CO2 (carbon dioxide) (Fm-3m) (at 6 GPa) was studied in r²SCAN (remark: doubtful: it includes the strain energy of another functional's geometry), where its enthalpy relative to the Cmce structure equals 3683 meV/atom.

CSe2 (carbon diselenide) (Pa-3) (at 0.5 GPa) was studied in rVV10, where its enthalpy relative to the Cmce structure equals 13.53 meV/atom.